First-principles data

As2Se3 in non-crystalline form, reaction Se-Se + H2O → Se-OH + H-Se of one molecule with one Se-Se bond, at one 2.36 Å bond picked as typical, with the attacked Se bonded to 1 Se and 1 As, and the leaving Se to 1 Se and 1 As at an angle of 108° to the bond, at the transition state by r2SCAN+rVV10 (remark: a learned potential made the glass; the highest of 2 saddles) → net Bader charge of the selenium atom under attack 0.21 e, net Bader charge on the departing Se 0.05 e, AIM charge on the oxygen atom from the reactant molecule -1.10 e, QTAIM charge of the transferred H atom 0.15 e